Calculated properties

r2SCAN+rVV10 gives the band of the bend of OH bonded to Hf and Si (mixed with the Si-O stretch of OH bonded to Si; bend of OH bonded to Si; 2 modes per cell) at the reacting site before the step Hf-O-H* + SiH3(NiPr2) → Hf-O-SiH3* + HNiPr2 (earlier: HfCl4 binds at O-H and loses Cl as HCl, then H2O replaces the grafted group's Cl with OH, releasing HCl (three times)) on OH-terminated α-cristobalite SiO2(101) with 4.9 single Si-OH groups per nm² (1.6 nm² surface cell) (remark: such values missed their lab check in r2SCAN+rVV10) an intensity-weighted harmonic frequency ΣI_iω_i/ΣI_i of 1005 cm-1.